Simulation summary

According to r²SCAN, Pd4AuSb (C2/m) has a Pd 4d PDOS at E_F (states/eV/Pd atom) of 0.36, an Au 5d PDOS at E_F (states/eV/Au atom) of 0.15, a Sb 5s PDOS at E_F (states/eV/Sb atom) of 0.13 and a Sb 5p PDOS at E_F (states/eV/Sb atom) of 0.50. According to r²SCAN+rVV10, Tl3PaSb3S8 (R-3m) has a Tl 6s PDOS at E_F (states/eV/Tl atom) of 0.001, a Tl 6p PDOS at E_F (states/eV/Tl atom) of 0.014, a Pa 6d PDOS at E_F (states/eV/Pa atom) of 0.001, a Pa 5f PDOS at E_F (states/eV/Pa atom) of 0.99, a Sb 5s PDOS at E_F (states/eV/Sb atom) of 0.00 and a Sb 5p PDOS at E_F (states/eV/Sb atom) of 0.010. At the r²SCAN level, Sc2Rh5In (Pbam) shows a Sc 3d PDOS at E_F (states/eV/Sc atom) of 0.34, a Rh 4d PDOS at E_F (states/eV/Rh atom) of 0.78, an In 5s PDOS at E_F (states/eV/In atom) of 0.040 and an In 5p PDOS at E_F (states/eV/In atom) of 0.40. According to r²SCAN, ordered W0.75Mo0.25B (Imm2) has a W 5d PDOS at E_F (states/eV/W atom) of 0.46, a Mo 4d PDOS at E_F (states/eV/Mo atom) of 0.57 and a B 2p PDOS at E_F (states/eV/B atom) of 0.072.